HfNbC2 in P4/mmm, No. 123 | DFT (PBE) | density of states N(E) averaged over approximately E_F ± 0.4 eV 0.298 states/eV per atom | total energy with respect to the R-3m-ordered phase 16.81 meV per atom